Calculated properties

NbAl31Sb8As24 (space group R3m)
functional: r2SCAN+rVV10
remark: the magnetic order is undecided
largest atomic moment: 1.17 μB
magnetisation: 0.01 T
lead of parallel spins over the best other order: -2 meV per magnetic atom

(1 0 1)-oriented CuAu-I-type platinum manganese surface
functional: r2SCAN
adsorption energy of CO by r2SCAN: -1.50 eV
adsorption energy of C by r2SCAN: 3.52 eV
adsorption energy of C less that of CO by r2SCAN: 5.03 eV